Calculated properties

crystal	case	theory	remark	result
Zn and Sn co-doped wurtzite GaN (8.33% and 8.33% of cation sites, respectively)	0 GPa, Ga40Zn4Sn4N48 quasirandom supercell, single configuration	LDA	not checked against measurements	static k value perpendicular to the c-axis at fixed strain 10.45; static dielectric constant parallel to c at constant strain, ε∥^S 11.82
m-ZrO2	Ge-F pair (Ge_Zr–F_i), defect charge of -3	r2SCAN	such values missed their lab check	initial-state O 1s core-level binding energy shift relative to the pristine crystal for an atom 1.7 Å from the defect center -0.59 eV; initial-state O 1s core-level binding energy shift relative to the pristine crystal for an atom 2.2 Å from the defect center -1.02 eV; initial-state O 1s core-level binding energy shift relative to the pristine crystal for an atom 2.4 Å from the defect center -1.00 eV; initial-state O 1s core-level binding energy shift relative to the pristine crystal for an atom 2.6 Å from the defect center -0.34 eV; initial-state O 1s core-level binding energy shift relative to the pristine crystal for an atom 2.8 Å from the defect center -0.39 eV; oxygen 1s initial-state core-level shift (CLS) in binding energy with respect to the pristine crystal, for the one atom with the lower value among 2 inequivalent types 3.2 Å from the center of the defect -0.71 eV